First-principles data

tetragonal AsGaInSb (P4mm), (110) face, 10.8 Å thick layer
functional: MACE-MPA-0 (machine-learned potential)
specific surface energy: 0.14 J/m²

AuZn5 (P21/m), (010) surface, 12.0 Å film
functional: HSE06
remark: doubtful: it includes the strain energy of another functional's geometry
specific surface energy: 0.95 J/m²

monoclinic Au5Ta (C2/m), (110) face, 5.6 Å thick layer
functional: PBEsol
remark: doubtful: this method may have relaxed the cell to another structure than the given one
specific surface energy: 1.41 J/m²

tetragonal Sb2Ti5Zn (I4/mcm), (101) face, 4.6 Å thick layer
functional: PBEsol
specific surface energy: 1.61 J/m²